First-principles data

Within HSE06, DyAlO3 (space group Pnma) (remark: 4f levels left out) is found to have a calculated least direct gap of 7.46 eV.
CuIn₃Sb₂Te₂ (space group Cm) was studied in HSE06, where its calculated least direct gap equals 0.45 eV and its calculated band gap with spin-orbit coupling equals 0.23 eV.
Within HSE06, CuBe2GaTe4 (space group I-4) is found to have a calculated least direct gap of 1.84 eV and a calculated band gap with spin-orbit coupling of 1.35 eV.
BeCdGe₂P₄ (space group I4̄2m) was studied in HSE06, where its calculated least direct gap equals 1.06 eV and its calculated band gap with spin-orbit coupling equals 0.92 eV.